crystal & symmetry & system & method & ionization potential [eV] \\
\hline
(010) Ti$_{2}$N$_{2}$O surface & #36 & 6.0 Å film & N12-SX & 5.50 \\
(010) TaAgRb$_{2}$S$_{4}$ surface & #70 & 6.8 Å film & LDA & 4.74 \\
(010) ordered CdS$_{0.2}$Te$_{0.8}$ surface & #8 & 9.0 Å film & N12 & 5.16 \\
(11$\bar{2}$0) ordered CdS$_{0.75}$Te$_{0.25}$ surface & #160 & 6.3 Å film & r2SCAN & 5.86 \\